Compound	Symmetry	Functional	Density of states within about 0.2 eV of the Fermi level [states/eV per atom]	Drude plasma energy (mean over directions) [eV]	Resistivity times mean free path, ρλ (mean over directions) [10⁻¹⁶ Ω m²]
Al2Rh	C2/m	PBEsol	0.441	4.907	11.93